With transition-state theory on ωB97M(2)//PBE0-D3(BJ), we obtain for the gas-phase reaction BiH2(NHMe) → BiH3 + HN=CH2 (remark: not checked against measurements) a common logarithm of the unimolecular rate coefficient in the high-pressure limit (s⁻¹), 200 °C of -19.3, a common logarithm of the unimolecular rate coefficient in the high-pressure limit (s⁻¹), 300 °C of -13.6 and a common logarithm of the unimolecular rate coefficient in the high-pressure limit (s⁻¹), 400 °C of -9.6.
With transition-state theory on ωB97M-V//PBE0-D3(BJ), we obtain for the gas-phase reaction W(NtBu)2(OiPr)2 → W(NtBu)2H(OiPr) + Me2CO (remark: not checked against measurements) a common logarithm of the unimolecular rate coefficient in the high-pressure limit (s⁻¹), 200 °C of -3.9, a common logarithm of the unimolecular rate coefficient in the high-pressure limit (s⁻¹), 300 °C of -0.8 and a common logarithm of the unimolecular rate coefficient in the high-pressure limit (s⁻¹), 400 °C of 1.4.
Calculations on the gas-phase reaction SeH(CF3) → Se + CHF3 with transition-state theory on ωB97M(2)//ωB97M-V (remark: not checked against measurements; the products need a change of spin) yield a common logarithm of the unimolecular rate coefficient in the high-pressure limit (s⁻¹), 200 °C of -16.3, a common logarithm of the unimolecular rate coefficient in the high-pressure limit (s⁻¹), 300 °C of -11.2 and a common logarithm of the unimolecular rate coefficient in the high-pressure limit (s⁻¹), 400 °C of -7.6.
Calculations on the gas-phase reaction GaCl2(NHEt) → GaHCl2 + HN=CHMe with transition-state theory on CCSD(T)//PBE0-D3(BJ) (remark: not checked against measurements) yield a common logarithm of the unimolecular rate coefficient in the high-pressure limit (s⁻¹), 200 °C of -5.8, a common logarithm of the unimolecular rate coefficient in the high-pressure limit (s⁻¹), 300 °C of -2.5 and a common logarithm of the unimolecular rate coefficient in the high-pressure limit (s⁻¹), 400 °C of -0.2.